Simulation summary

[r²SCAN on r²SCAN+rVV10 geometries] hydrogen-passivated Si(100)-2×1 surface with a single H on every dimer atom, V atom (in C6H14O3V; bonded to 3 O, and to Si of the surface) of the adsorbed product of the step Si-H* + VO(OiPr)3 → Si-VO(OiPr)2* + iPrOH, coverage 0.85 per nm² (remark: the product may have lower forms): net Bader charge of the vanadium atom in the ground state = 1.87 e
[B3LYP-D4/C-PCM] transition state 2 along the aqueous HCl pathway cleaving Ti-O in TiF3-OSi(OH)3, a cluster representing a silicate of Ti, 3 further explicit waters, etchant at 1 mol/L, its parts already together, a path on which the metal first binds the new group; at this point: H transfer: d(Ti–O) for the bond to the leaving group = 2.038 Å, magnitude of the imaginary wavenumber = 515 cm⁻¹
[ωB97X-D3(BJ)] entrance-channel complex of the gas-phase SiF4 + (CH3)3CNH2 → SiF3NHC(CH3)3 + HF protolysis, singlet: H–F separation for the bond created by the reaction = 2.34 Å, H-F Mayer bond order (bond formed by the reaction) = 0.00
[RPBE//r²SCAN+rVV10] amorphous ZrF4, reaction Zr(OCH3)* + 3 F* → Zr vacancy + ZrF3(OCH3)(g) at a top Zr atom (originally bonded to 6 F), 1.39 nm² cell (remark: not checked against measurements; one site of one small amorphous model): etch product desorption energy = 1.60 eV
[RPBE//rev-vdW-DF2] reaction (Cp)* → cyclo[CCHCHCHCH]* + H* on Sc/Si-terminated ScSi(010) (axes c < a < b) (remark: not checked against measurements): ΔE of reaction with adsorbates at infinite separation = 0.47 eV
[r²SCAN+rVV10] amorphous Si3N4 with 4.3 NH2 and 4.3 NH per nm², band of the N-H stretch of weakly hydrogen-bonded NH bonded to Hf and two Si (one mode per cell) at the reacting site after the step N-H* + Hf(NMe2)4 → N-Hf(NMe2)3* + HNMe2, 1.2 nm² cell (remark: such values missed their lab check in r2SCAN+rVV10; one small patch, and a learned potential made the glass; the product may have lower forms; rough for a hydrogen-bonded group): fundamental frequency in the Morse oscillator model = 3122 cm⁻¹
[DD-PBE0 on HSE06 geometries] baddeleyite (zirconium(IV) oxide), C_O-Y_Zr associate, charge 0, spin 1/2, on the O site with 3 Zr at a mean 2.09 Å, about C1 symmetry, nucleus: C with 1 O at 1.44 Å, 2 Zr at 2.15 to 2.25 Å and 1 Y at 2.87 Å, part of the defect and with the most spin: isotropic ¹³C hyperfine coupling constant = 71.1 MHz, b(¹³C) (where A∥ = a + 2b) = 61.6 MHz, ∫(ρ↑ − ρ↓) dV over the atom's Voronoi cell = 0.695 electrons
[r²SCAN] amorphous Ga2O3, Ga atom (bonded to 4 O at 1.79 to 1.87 Å), defect-free, quenched sample 8 (remark: such values missed their lab check; a learned potential made the glass): ⁷¹Ga NMR quadrupolar coupling parameter C_Q = 25.5 MHz, quadrupolar asymmetry = 0.74
[r²SCAN on HSE06 geometries] bixbyite diindium trioxide, Si_In-Zn_In associate, charge +1, spin 1/2, on the In site with 6 O at a mean 2.19 Å and the In site with 6 O at a mean 2.19 Å, about C1 symmetry (remark: a lower, rearranged state exists): spin population summed over all In atoms = -0.02 electrons, spin population summed over all O atoms = 1.03 electrons, spin population summed over all Si atoms = -0.01 electrons, spin population summed over all Zn atoms = 0.00 electrons
[ωB97M-V//ωB97X-D3(BJ)] gas-phase proton-transfer reaction Rh(CH2CHCH2)3 + HBr → Rh(CH2CHCH2)2Br + CH3CHCH2: Eckart tunneling correction factor for the highest transition state at 100 °C = 2.3, Eckart tunneling correction factor for the highest transition state at 200 °C = 1.7, Eckart tunneling correction factor for the highest transition state at 300 °C = 1.4, Eckart tunneling correction factor for the highest transition state at 400 °C = 1.3
[r²SCAN+rVV10//rev-vdW-DF2] NiCp(NO) adsorbed on Si-terminated NiSi2(111) precovered with 2.6 N(CH3)2 per nm², 1.15 nm² cell (remark: the same calculation in rev-vdW-DF2 missed its lab check on clean surfaces): adsorption energy E_ads (negative = bound) = -1.50 eV, ΔΔE_ads vs. clean surface (positive = weaker binding) = 0.34 eV
[RPBE] NiAl(110)-supported Fe_2 cluster (bare support), lowest form found, unreacted with the surface (remark: the same calculation in r2SCAN+rVV10 missed its lab check): energy released per atom when isolated adatoms aggregate into the cluster (positive if exothermic) = 0.06 eV, energy cost of splitting off one atom as an isolated adatom = 0.12 eV, formation energy per metal atom (reference: bulk metal) = 1.33 eV, E_b/n relative to isolated gas-phase atoms (positive = bound) = 2.94 eV